First-principles data

Calculations on the (100) face of tetragonal NaZnAsO$_4$ (sodium zinc arsenate) (I$\bar{4}$) (7.7 Å thick film) with HSE06 yield an electron affinity χ of 3.7 eV. With r2SCAN+D3(BJ), we obtain for a neutral bromine vacancy (V$_{Br}$) (site 1 of 2) in BrCl$_{3}$Sb (P1, triclinic) (30-atom cell) a net magnetic moment of the simulation cell (spin only) of 1 μB and a maximum site-projected spin moment of 0.198 μB. Calculations on In3Ga2P4Sb (R3m) with PET-OMAD-S (machine-learned potential) yield a softest optical mode frequency at q = 0 (negative if unstable) of 27.73 cm-1. Calculations on Ga$_{2}$NTa$_{4}$ (Pbam, orthorhombic) with PET-MAD-S 1.6 (machine-learned potential) yield a formation energy per atom of -0.5 eV per atom.